Calculated properties

Ta3NiSi4 in Pm by PET-OMat-S (machine-learned potential) → softest optical mode frequency at q = 0 (negative if unstable) 95.22 1/cm
3R-AgInO2 by PET-OMAD-S (machine-learned potential) → softest optical mode frequency at q = 0 (negative if unstable) 79.84 1/cm
ZrNbN2 in P4/mmm, tetragonal by PET-OMat-S (machine-learned potential) → softest optical mode frequency at q = 0 (negative if unstable) 47.35 1/cm
Cd2ZnS2Se in I-4m2, tetragonal, +0.5% biaxial strain in the (001) plane by LDA → softest optical mode frequency at q = 0 (negative if unstable) 39.63 1/cm